- clean (0001) facet of Ru, reaction Ru(EtCp)2 → C14H17Ru* + H* (by C-H scission; Ru(EtCp)2 = bis(ethylcyclopentadienyl)ruthenium) at a full inhibitor layer of benzotriazole (bound by benzotriazole → C6H5N3*; 1.9 per nm²), slab cell with a surface area of 1.57 nm²: r2SCAN+rVV10 q_Bader of the reacting Ru atom at the transition state 0.09 e, q_Bader of the reacting C atom at the transition state -0.26 e, q_Bader of the reacting H atom at the transition state 0.00 e